Computed values

We ran r²SCAN+rVV10 on SiH3(NMe2) adsorbed on bare monoclinic ZrO2(001) (not dissociated, surface concentration 0.93E14 cm-2) (remark: the surface is metastable, as it has a lower form; at best metastable, as a reacted form is lower in r2SCAN+rVV10) and found that its shortest bond from adsorbate N to surface Zr is 2.31 Å, its shortest bond from adsorbate H to surface Zr is 2.03 Å, its shortest bond from adsorbate Si to surface O is 1.73 Å, its largest change in Si-H bond length on adsorption is 0.261 Å, its largest change in Si-N bond length on adsorption is 0.150 Å and its largest change in C-N bond length on adsorption is 0.024 Å.